DFT results

CdI2-type hafnium disulphide, nanosheet, 5 monolayers by DFT-LDA → ionization potential 6.3 eV
RhAl₂ [Fm3̄m, no. 225], Ni_{Al}, substituted fraction x = 1/16 by MACE-MPA-0 (machine-learned potential) → ΔE_sub 1.5 eV